Task: estimate the r2SCAN result for Na2Sr2Zn [I4/mmm, tetragonal].
Answer: volume 37.5 Å³ per atom